| crystal | symmetry | system | method | N(E) within ~0.4 eV of E_F [states/eV per atom] |
|---|---|---|---|---|
| rhombohedral CuSe2Zn | #160 | - | SCAN | 0.510 |
| rhombohedral PtRh | #166 | - | LDA (VWN) | 1.544 |
| orthorhombic Ge2IrPt | #31 | - | PBE | 0.176 |
| trigonal ordered Zr0.5Ti0.5N | #156 | substitutional Nb on the Zr site, 1 out of 9 | PBEsol | 0.315 |